Task: estimate the transition-state theory on optB88-vdW//r²SCAN+rVV10 (no better than guessing on published processes) result for the initial uptake of Mo(CO)6 after the inhibitor acetylacetone (enol) (100 Pa; a full layer wherever it stays) on bare Mo(110) versus amorphous Si3N4 with surface densities of 4.3 nm⁻² NH2 and 4.3 nm⁻² NH (precursor at 10 Pa) (remark: r2SCAN+rVV10 missed its lab check on sticking probabilities; first steps on ideal surfaces, not a film's selectivity; one patch of a glass that a learned potential made; the limits are for a further step that takes 1 s or no time; the slab has a lower form; this approach missed its lab check on selectivity; uptake on Mo(110) is rough).
Answer: lower limit of log10 of the uptake-rate ratio Mo(110)/Si3N4 at 150 °C -13.6, lower limit of log10 of the uptake-rate ratio Mo(110)/Si3N4 at 250 °C -13.3, lower limit of log10 of the uptake-rate ratio Mo(110)/Si3N4 at 350 °C -11.8, upper limit of the common logarithm of the uptake rate on Mo(110) divided by that on Si3N4, 150 °C -6.0, upper limit of the common logarithm of the uptake rate on Mo(110) divided by that on Si3N4, 250 °C -5.7 and upper limit of the common logarithm of the uptake rate on Mo(110) divided by that on Si3N4, 350 °C -5.4